First-principles data

Ti3W (Fm-3m), dilute In solute / r2SCAN meta-GGA (remark: it replaces W) / solution enthalpy at the solid solubility limit -0.75 eV / solute-induced volume change 9.2 Å³ per solute atom
HfMnSb2 (P-3m1, #164), dilute Te dopant / r2SCAN meta-GGA (remark: it replaces Sb) / solution enthalpy at the solid solubility limit 0.30 eV / solute-induced volume change 2.4 Å³ per solute atom